Calculated properties

bare β-Ga2O3(010), ordered monolayer of the amine C4H11N (R-NH2 → RNH2*, R = butyl), 4.37 molecules per nm², 3 per cell / rev-vdW-DF2 (remark: this kind of calculation missed its lab check; such tilts were far too large; includes a rearrangement of the surface) / mean tilt angle θ of the tails relative to the surface normal 51 degrees